DFT results

crystal  symmetry  system  measured  functional  remark  result
rutile-type PdF2  P42/mnm  started as Pnnm  -  HSE12s  doubtful  calculated smallest direct gap 0.783 eV
C8H10N2O6  P1  under uniaxial strain of -1.2% in the [100] direction  -  M11  -  calculated smallest direct gap 9.910 eV
Sc5CuSe6S2  R3m  ε_biax = +0.5% in the (0001) plane  -  N12-SX  -  calculated smallest direct gap 1.884 eV
BaSrZr2O6 (barium strontium zirconium oxide)  I-42m  -  -  LDA  -  calculated smallest direct gap 3.518 eV
C2ZnN2Se2  C2/m  under an applied pressure of 0.5 GPa  -  HSE06+D3  -  calculated smallest direct gap 3.018 eV
WSnS4  P-6m2  -  -  PBEsol0  -  calculated smallest direct gap 2.317 eV
beryllium telluride  P-3m1  -  BeTe (F-43m): smallest direct gap = 4.2 eV  M06-SX  -  calculated smallest direct gap 3.799 eV; hole mass (harmonic mean over directions) 0.341 m_e
NaScSSe  R3m  -  -  PBEsol+SOC  -  calculated smallest direct gap 1.905 eV
TeOBr4  I4/m  on the lattice of WOBr4  -  B3PW91  -  calculated smallest direct gap 1.352 eV
C12H12S4  P21/c  under an applied pressure of 0.5 GPa  -  HSE06+D3(BJ)  -  calculated smallest direct gap 2.342 eV
AgCuHgSnS4  I-4  -  -  HSE06  -  calculated smallest direct gap 0.778 eV
hexagonal GeSb4Te7  P-3m1  +4.5% shear strain between [11-20] and [1-100]  -  r2SCAN-L  -  calculated smallest direct gap 0.177 eV